ωB97X-D3(BJ) run on product complex of the gas-phase reaction Al(CH3CH(CH3)O)(CH3)2 + Si(OH)(OSiH3)3 → Al(CH3CH(CH3)O)(CH3)(OH) + Si(CH3)(OSiH3)3, singlet; second reactant: a molecular model of a lone silanol; surface modeled: silica finished: Si-C bond distance (bond that forms during the reaction) = 1.84 angstrom, Si-C Mayer bond order (bond formed by the reaction) = 1.24
DFT (r2SCAN) run on monoclinic ZrO2 in P21/c, C on O's site next to interstitial H, charge +1, at a 3-fold site of O, C1 symmetry, local vibrational mode: the 2nd highest of 3, a bend or wag of H across its bond to C finished: proportion of the vibrational mode's kinetic energy localised on the hydrogen of the defect = 0.90, proportion of the vibrational mode's kinetic energy localised on the carbon of the defect = 0.06, fraction of the mode's kinetic energy on one O atom 1.50 Å from the defect C atom = 0.04
DFT (r2SCAN) run on amorphous InGaZnO4 quenched at 3 K/ps, O atom (bonded to 2 In, 1 Ga and 1 Zn; 2.95 Å from the defect) at an O vacancy holding one H (charge -1; as H on metal; the missing O was bonded to 3 In; nearest metals In at 1.6 Å, In at 2.1 Å, In at 2.2 Å, Ga at 2.9 Å and Ga at 3.5 Å) (remark: such values missed their lab check; a learned potential made the glass; metals trap two of the electrons, and in HSE06 such forms are almost never as stable as charge +1) finished: electric quadrupole coupling constant C_Q of the O-17 nucleus = -2.04 MHz, asymmetry parameter of the nuclear quadrupole interaction = 0.30
transition-state theory on CCSD(T)//PBE0-D3(BJ) run on the gas-phase reaction Ti(NHMe)(NMe2)3 → TiH(NMe2)3 + HN=CH2 (remark: not checked against measurements) finished: log10(k∞/s⁻¹) at 200 °C = -9.9, log10(k∞/s⁻¹) at 300 °C = -5.9, log10(k∞/s⁻¹) at 400 °C = -3.1
r²SCAN-D4//PBE0-D3(BJ) run on gas-phase reaction N2O → N2 + O (remark: not checked against measurements) finished: 298 K enthalpy of reaction = 220.3 kJ mol⁻¹
ωB97M-V//ωB97X-D3(BJ) run on gas-phase addition of N2H4 to WO2Cl2 to form WO(NH2NH)(OH)Cl2 (remark: not checked against measurements) finished: activation enthalpy ΔH‡ at 298 K for the singlet pathway from isolated reactants = 37.2 kJ mol⁻¹
DFT (r2SCAN) run on Al-Lu compound Al2Lu in Fd-3m, No. 227, Al interstitial (Al(i)) (remark: this method missed its lab check on diffusion in compounds) finished: migration energy = 0.20 eV, diffusion activation energy Q, E_f + E_m, stoichiometric composition at 300 °C = 4.32 eV
transition-state theory on rev-vdW-DF2//r²SCAN+rVV10 run on amorphous SiO2 with 4.1 OH per nm², reaction O-H* + MoOCl4 → O-MoOCl3* + HCl, 1.45 nm² cell, gas at 10 Pa (remark: not checked against measurements; one patch of a glass that a learned potential made; the slab has a lower form) finished: Arrhenius activation energy for product desorption into the gas phase at 250 °C = 0.35 eV, log10 of the first-order rate constant for desorption of the gaseous product in s⁻¹ at 250 °C = 12.5
scalar-relativistic MP2 run on neutral Al atom interacting with a neutral Ru atom in vacuum, lowest electronic state found, classical scattering by the repulsive part of the potential, by centre-of-mass energy (remark: not checked against measurements; less sure, as one determinant describes the pair poorly) finished: momentum transfer cross-section σ_mt at a collision energy of 300 eV = 2.17 Å², momentum transfer cross-section σ_mt at a collision energy of 1000 eV = 1.07 Å², momentum transfer cross-section σ_mt at a collision energy of 3000 eV = 0.514 Å²
RPBE-D3//r²SCAN+rVV10 run on SOCl2 adsorbed on β-Si3N4(0001) with 6.0 NH2 and 6.0 NH per nm², coverage 0.67 per nm², intact (remark: not checked against measurements) finished: adsorption energy, defined as E(adsorbate/surface) − E(surface) − E(free adsorbate) = -0.81 eV
LAK on r²SCAN geometries run on amorphous indium zinc oxide with an atomic In:Zn ratio of 1:1, O atom (bonded to 3 In and 1 Zn; 2.95 Å from the defect) at interstitial H (charge -1; as H on metal; nearest metals In at 1.8 Å, Zn at 2.3 Å, Zn at 2.7 Å, Zn at 2.9 Å and Zn at 3.0 Å) (remark: such values missed their lab check; a learned potential made the glass; usually not the lowest form at this charge; includes a lasting rearrangement of the glass) finished: electric quadrupole coupling constant C_Q of the O-17 nucleus = 3.14 MHz
B2GP-PLYP-D3(BJ)//ωB97X-D3(BJ) run on gas-phase ion-pair formation e⁻ + OMCTS → C7H21O4Si4⁺ (SMILES C[Si]1O[Si](C)(C)O[Si](C)(C)O[Si](C)(C)O1) + CH3⁻ + e⁻, parent molecule: octamethylcyclotetrasiloxane (remark: not checked against measurements) finished: thermochemical threshold E_th(0 K) = 9.56 eV
LAK on r²SCAN geometries run on non-crystalline Ga2O3, Ga atom (bonded to 5 O; to 4 O without the defect; 2.49 Å from the defect) at interstitial H (charge +1; as a hydroxyl; nearest metals Ga at 2.4 Å, Ga at 2.5 Å, Ga at 2.5 Å, Ga at 2.7 Å and Ga at 2.8 Å) (remark: such values missed their lab check; a learned potential made the glass) finished: gallium-71 quadrupolar coupling C_Q = -19.6 MHz
harmonic transition-state theory on RPBE//rev-vdW-DF2 run on the reaction SiH2CH3* → SiHCH3* + H* on Si-terminated TiSi(210) (axes b < c < a) finished: log10 of the rate constant of the forward reaction in s⁻¹ at 200 °C = 10.8, log10 of the rate constant of the forward reaction in s⁻¹ at 300 °C = 11.3, log10 of the rate constant of the forward reaction in s⁻¹ at 400 °C = 11.6, common logarithm of the rate constant of the back reaction in s⁻¹ per site, at 300 °C and unit coverages = 12.4
rev-vdW-DF2 run on adsorbed CH3C(C)CH3 on Al/Ni-terminated NiAl(110) finished: Bader charge on the adsorbate (net) = -1.00 e, adsorption-induced work function change at a coverage of one adsorbate per 0.94 nm² = -0.76 eV, highest harmonic wavenumber of the adsorbate = 3019 1/cm
B2GP-PLYP-D3(BJ)//ωB97X-D3(BJ) run on gaseous MoCpBr, name: bromo(cyclopentadienyl)molybdenum (remark: not checked against measurements) finished: ionisation energy (vertical) = 6.74 eV, adiabatic ionization energy = 6.54 eV, VEA = 1.01 eV, electron affinity (adiabatic) = 1.06 eV, first VDE of the corresponding monoanion = 1.04 eV
DFT-LDA run on polar orthorhombic (space group No. 29, Pca2_1) HfO2 containing W on 12.5% of cation sites and compensating cation-site vacancies on 6.25% of cation sites, stress-free, one quasi-random Hf26W4O64 cell (remark: not checked against measurements) finished: unit-cell dimension a = 5.187 angstrom, b-axis lattice parameter = 4.959 angstrom, c lattice parameter = 5.003 angstrom
DFT (r2SCAN) run on SnS-structured monolayer GeSe, at +4% biaxial strain, in a form with the cell's two metals shifted opposite ways, on the polar form's lattice (remark: not checked against measurements) finished: ΔE vs. the polar structure = 206.06 meV per 4-atom cell
transition-state theory on r²SCAN+rVV10 (no better than guessing on published processes) run on Cu(111) (bare) versus SiOCH, represented by methylated amorphous SiO2 with 2.8 Si–CH3 and 1.4 OH per nm², initial uptake of RuO4 after the inhibitor (dimethylamino)dimethyl(octyl)silane (100 Pa; a layer with a one-molecule gap in each cell wherever it stays, which leaves SiOCH with none), precursor at 10 Pa (remark: this method missed its lab check on sticking probabilities; first steps on ideal surfaces, not a film's selectivity; one patch of a glass that a learned potential made; the slab may have a lower form; this approach missed its lab check on selectivity; uptake on Cu(111) may be too high; uptake on SiOCH may be too low) finished: orders of magnitude by which uptake on Cu(111) is faster than on SiOCH at 150 °C = 13.2, orders of magnitude by which uptake on Cu(111) is faster than on SiOCH at 250 °C = 11.5, orders of magnitude by which uptake on Cu(111) is faster than on SiOCH at 350 °C = 10.2
r²SCAN+rVV10 run on I-covered Ag(111) at a coverage of 10.4 I atoms/nm², starting from the clean surface, 0.86 nm² cell (remark: a rebuilt layer, which a real surface needn't reach) finished: mean Bader charge before the modification, lifted surface Ag bonded to 4 I of the added atoms = -0.02 e, average Bader charge after modification on lifted surface Ag bonded to 4 added I = 0.31 e, average length of the intact Ag–Ag back bonds before surface modification, for a lifted surface Ag that binds 4 added I = 2.882 angstrom, bond length d_avg after modification (unbroken backbonds to Ag neighbors, lifted surface Ag coordinated to 4 added I) = 3.001 angstrom
DFT (r2SCAN) run on interstitial H at the coincidence interface of Al3Sc(111) with O-terminated α-quartz SiO2(0001), one solute atom per 0.87 nm², matched at 3:4 surface cells, rotated by 30°, SiO2 strained by 1.7% and 1.7% (remark: not checked against measurements; an idealized interface, with no sites tried inside the SiO2; the partner has distorted; a lower structure may exist) finished: interstitial segregation energy from bulk Al3Sc at the lowest-energy segregation site (negative if exothermic) = -1.41 eV
DFT (r2SCAN) run on S substituting for Mo at the coincidence interface of tetragonal MoSi2(110) with β-Si3N4(0001), one solute atom per 0.53 nm², matched at 3:1 surface cells, rotated by 29.9°, Si3N4 strained by 3.1% and 2.8% (remark: not checked against measurements; an idealized interface, with no sites tried inside the Si3N4; the fracture surfaces are metastable; includes a transfer of charge that parted faces wouldn't have) finished: solute energy on the Si3N4 fracture surface minus that on a substitutional site in bulk MoSi2 = -4.53 eV
DFT (PBEsol) run on bixbyite In2O3 in Ia-3, Zn migration by the vacancy mechanism, path: the lowest for long-range travel, on In's site, paired with a vacancy of In, charge -4 (remark: the pair may not be bound; a rival form or path lies close; not checked against measurements) finished: migration volume (positive if pressure raises the barrier) = 2.9 Å3, rate of change of the diffusion barrier with equibiaxial tensile strain in the (001) plane, lowest value over orientations = -101 meV/%, maximum ∂E_m/∂ε_biax over orientations, (001) plane, tensile strain positive = 102 meV/%, lowest (signed) strain coefficient of the migration energy among orientations, under uniaxial tension along [110] = -69 meV/%, max. dE_m/dε over orientations (uniaxial stress ∥ [110], tensile ε > 0) = 75 meV/%
rev-vdW-DF2//r²SCAN+rVV10 run on bare W(110), reaction [C6H13S]* + Hf(NMe2)4 → NMe2* + [C6H13S]Hf(NMe2)3 (Hf(NMe2)4 = tetrakis(dimethylamido)hafnium) at a full inhibitor layer of hexanethiol (bound by HexSH → C6H13S* + ½ H2; 6.1 per nm²), less one molecule per cell,, 1.48 nm² cell (remark: not checked against measurements; from a constrained structure, not a true saddle; the reference layer relaxed to a lower form) finished: saddle-point energy relative to the isolated reactants = 6.34 eV, activation energy E_a referenced to the adsorbed state = 7.02 eV